Simulation summary

crystal; symmetry; system; functional; result
monoclinic Sb₂AsS₂; C2/m; at 3 GPa; optB88-vdW; average DOS within approximately ±0.2 eV of the Fermi level 0.019 states/eV per atom
hexagonal YPt₂Al; P6₃/mmc; -; WC; average DOS within approximately ±0.2 eV of the Fermi level 0.503 states/eV per atom
hexagonal CuYGe; P6₃mc; on the lattice of CuYSn; DFT-PBEsol; average DOS within approximately ±0.2 eV of the Fermi level 0.163 states/eV per atom
MgSn5; P-62m; +0.75% uniaxial strain along [0001]; OFR2; average DOS within approximately ±0.2 eV of the Fermi level 0.497 states/eV per atom
tetragonal Ti₄C; I4₁/amd; -; DFT-r2SCAN; average DOS within approximately ±0.2 eV of the Fermi level 1.040 states/eV per atom
V; Im-3m; -; DFT-HSE06; "average DOS within approximately ±0.2 eV of the Fermi level 1.295 states/eV per atom; average electron speed at the Fermi level 5.305 10⁵ m/s"
TaAl2W3; P4/mmm; -; OFR2; average DOS within approximately ±0.2 eV of the Fermi level 0.689 states/eV per atom
tetragonal ScRh₂NiB; P4/mmm; +3% biaxial strain in the (110) plane; DFT-PBEsol; "average DOS within approximately ±0.2 eV of the Fermi level 0.068 states/eV per atom; strain energy per atom 24.05 meV/atom; half-trace of the in-plane stress tensor (compression negative) 9.718 GPa"